DFT results

With hybrid DFT (HSE06), we obtain for boron diffusing interstitially in cubic indium(III) phosphide (space group F-43m) (path: the lowest for long-range travel, charge +1) a diffusion energy barrier of 0.90 eV.
With DFT (PBEsol), we obtain for diffusion of the Ga_Zn-V_Zn complex in wurtzite zinc(II) oxide (space group P6_3mc) (path: the lowest for long-range travel within one plane, charge -1) (remark: not checked against measurements) a diffusion energy barrier of 1.38 eV.
Calculations on manganese diffusing interstitially in diamond (carbon) (path: the lowest for long-range travel, charge 0) with hybrid DFT (HSE06) (remark: a change of spin could lower the barrier) yield a diffusion energy barrier of 1.37 eV.
With DFT (PBEsol), we obtain for Al on Ni's site paired with one Ni vacancy in Ni5Al3 (space group Cmmm) (with the a axis shorter than b) (remark: the same calculation in r2SCAN missed its lab check on diffusion in compounds; a lower path may exist) a migration energy along a of 2.26 eV, an activation energy for diffusion along a (formation + migration), stoichiometric crystal at 300 °C of 3.64 eV, a migration barrier along the a axis relative to the lowest metastable state on the path of 2.11 eV, an activation energy for migration along [010] of 2.26 eV, an activation energy Q for diffusion ∥ b, defect formation energy plus migration barrier, stoichiometric compound at 300 °C of 3.64 eV and an activation energy for b-axis migration, measured from the lowest-lying metastable configuration on the path of 2.11 eV.
With hybrid DFT (HSE06), we obtain for Be migration by the interstitial mechanism in wurtzite GaN (space group P63mc) (path: the lowest for long-range travel within one plane, charge +2) (remark: not checked against measurements) a diffusion energy barrier of 0.82 eV.
Calculations on the Mo vacancy on bcc Mo(321) (ideal cut) with RPBE (remark: the same calculation in r2SCAN missed its lab check on pure metals' adatoms; a lower path may exist) yield a migration barrier perpendicular to [-111] of 2.45 eV and an E_act for diffusion across [-111] (formation energy + hopping barrier) of 2.95 eV.
With hybrid DFT (HSE06), we obtain for F migration by the vacancy mechanism in monoclinic ZrO2 (space group P21/c) (path: the lowest for long-range travel within one plane, on O's site, paired with a vacancy of O, charge +3) (remark: the pair may not be bound; not checked against measurements) a diffusion energy barrier of 1.35 eV.
Calculations on diffusion of the Co self-interstitial along the Σ9 (221)[1-10] symmetric tilt grain boundary in fluorite CoSi2 with DFT (PBEsol) (remark: not checked against measurements) yield a migration energy barrier in the [1-10] direction of 1.59 eV, a migration energy barrier in the [11-4] direction of 1.95 eV, an excess migration barrier over bulk for the easiest direction of -0.99 eV and a migration barrier in the easiest direction minus the bulk's, plus the segregation energy of -1.05 eV.